CsErS2 (space group R-3m) by HSEsol => volume 27.5 Å³ per atom
Pd5Se4 (space group No. 87) by r²SCAN => formation energy -0.26 eV per atom
GaInCu2Se4 (space group No. 82) by HSE => calculated least direct gap 1.08 eV
Al3FeSc3Ge2 (space group No. 189) by r²SCAN => bulk modulus 103 GPa
La2GeCl2 (space group No. 166), temperature: 300 by r2SCAN+rVV10 => lattice thermal conductivity in its best direction at 300 K by the Boltzmann equation in r2SCAN 6.72 W/(m K), mean lattice thermal conductivity with one isotope of each element at 300 K by the Boltzmann equation in r2SCAN 4.83 W/(m K), share of the heat-carrying phonons' scattering that is by four-phonon collisions at 300 K by the Boltzmann equation in r2SCAN 7.7 %, free path beyond which half of the heat is carried at 300 K by the Boltzmann equation in r2SCAN 30.0 nm, lattice thermal conductivity along a at 300 K by the Boltzmann equation in r2SCAN 6.72 W/(m K), lattice thermal conductivity along b at 300 K by the Boltzmann equation in r2SCAN 6.72 W/(m K)
Pd5Te (space group C2/m) by r2SCAN+rVV10 => density 11.43 g/cm³, energy above competing phases -15 meV/atom, cohesive energy 4.34 eV/atom, states at Fermi level 0.52 per eV per atom
In3SbSe2 (space group No. 139) by r2SCAN+rVV10 => bulk modulus 60 GPa
Be2TeSe (space group No. 122) by HSE => calculated least direct gap 2.94 eV, calculated band gap with spin-orbit coupling 2.73 eV
Ga3MgSc5 (space group No. 193), (11-22) surface by r²SCAN => surface energy 1.37 J/m²
Li4Co3FeP4O16 (space group No. 6) by r2SCAN+U => calculated band gap 2.52 eV
Be3ZnSe4 (space group No. 215) by r2SCAN+rVV10 => shear modulus 47 GPa, Young's modulus 118 GPa
SnAl2MgAs4 (space group No. 121) by HSE => calculated band gap 1.90 eV
kagome iron monostannide by r²SCAN => bulk modulus 95 GPa
NdK2P5O15 (space group No. 9), (10-1) surface by r²SCAN => surface energy 0.75 J/m²
AgNiF5 (space group C2/c), (010) surface by r2SCAN+U => surface energy 0.46 J/m²
Zr4HfC4 (space group No. 12), (31-2) surface by r²SCAN => surface energy 1.82 J/m²
In2SrP2 (space group No. 194) by ensemble Monte Carlo (on r2SCAN's valleys corrected by HSE06) => fall of the electrons' velocity between the field of its maximum and twice that field 40 %, maximum drift velocity of electrons 1.22 10⁷ cm/s, field at which electrons reach 90% of their maximum velocity 9.9 kV/cm, electron mobility along the field by Monte Carlo 1500 cm²/(V s), field at the electrons' peak velocity 13 kV/cm, mean energy of electrons at 100 kV/cm 0.398 eV
GaCuSr2O3S (space group No. 129) by r2SCAN+rVV10 => formation energy -2.27 eV per atom
Bi2Ca3Te6 (space group No. 166) by strained cells' levels (r2SCAN, without spin-orbit coupling) => electrons' deformation potential 3.0 eV
Hf2Sc3Sb3 (space group No. 193), (11-22) surface by r2SCAN+rVV10 => surface energy 1.48 J/m²
BaAl2O7B2 (space group No. 155) by r²SCAN => lattice thermal conductivity in r2SCAN at 300 K in the best direction 1.68 W/(m K)
LaHBr2 (space group No. 194) by HSE06 with spin-orbit coupling => excess of the least direct gap over the band gap by HSE06 with spin-orbit coupling 0.00 eV, narrowing of HSE06's band gap by spin-orbit coupling 0.02 eV
AcBi (space group Fm-3m), temperature: 300 by r²SCAN (remark: without scattering by electrons; metallic, and in good metals electrons carry most of the heat; the lattice part leaves out scattering by electrons, so may be too high) => lattice thermal conductivity in its best direction at 300 K by the Boltzmann equation in r2SCAN 11.70 W/(m K), mean lattice thermal conductivity with one isotope of each element at 300 K by the Boltzmann equation in r2SCAN 11.70 W/(m K), lattice thermal conductivity along a at 300 K by the Boltzmann equation in r2SCAN 11.70 W/(m K), lattice thermal conductivity along b at 300 K by the Boltzmann equation in r2SCAN 11.70 W/(m K), lattice thermal conductivity along c at 300 K by the Boltzmann equation in r2SCAN 11.70 W/(m K)
NbLi3S4 (space group No. 215) by r²SCAN => bulk modulus 12 GPa